With DFT-LDA, we obtain for the (100) surface of GaAl2PSb2 in Imm2 (6.3 Å film) an ionization potential (IP) of 5.3 eV.
Calculations on neutral antisite Sc on the vanadium sublattice (Sc_{V}) in rhombohedral ScVCr₂O₆ in R3, no. 146 (40-site supercell) with r2SCAN meta-GGA yield an average displacement of first-nearest-neighbor atoms away from the defect site of 0.061 Å and a greatest distance moved by any host atom of 0.094 Å.
Calculations on tetragonal InSn₃Se₄ in P4/mmm, no. 123 with BEEF-vdW yield an electronic DOS in a window of about ±0.2 eV centered on the Fermi energy of 0.204 states/eV per atom.
Calculations on orthorhombic Ni₅Sn in Cmmm, no. 65 with PBEsol+SOC yield an electronic DOS in a window of about ±0.2 eV centered on the Fermi energy of 1.385 states/eV per atom and a maximum site-projected spin moment of 0.001 μB.
With r2SCAN meta-GGA, we obtain for Ni substituting for Au (NiAu) (10-fold site) in tetragonal MgAu₅As in P4/mmm, no. 123 (site fraction 1/20) a unit-cell parameter a of 4.101 Å, a cell length c of 7.619 Å, a mean dopant-site bond length (CN = 10) of 2.723 Å and a ΔV/V (per-atom volumes) of -1.520 %.
Calculations on Br substituting for Se (BrSe) (site 2 of 2) in monoclinic Y₅SbSe₄ in C2/m, no. 12 (site fraction 1/20) with HSE06 hybrid DFT yield an electronic DOS in a window of about ±0.4 eV centered on the Fermi energy of 0.428 states/eV per atom.
Calculations on monoclinic Mn₂Ru₅RhGa₄ in Cm, no. 8 with r2SCAN meta-GGA (remark: not the ground state) yield a cell volume per atom of 13 Å3/atom.
With GGA-PBEsol, we obtain for tetragonal VAgAl₂ in P4/mmm, no. 123 a lowest ω_opt(Γ) (< 0 if imaginary) of 82.68 1/cm.